Simulation summary

We ran DFT (PBEsol) on Cu transport along the Σ9 (221) symmetric [1-10]-tilt grain boundary in face-centered cubic Ir (remark: the same calculation in r2SCAN missed its lab check) and found that its excess energy of Cu on a substitutional site over the most favorable Cu configuration there is 0.00 eV, its ΔE(Cu_Ir–V_Ir) vs. the lowest-energy Cu configuration there is 1.54 eV and its relative stability of the Cu interstitial/interstitialcy (energy above the lowest-energy Cu state there) is 1.20 eV.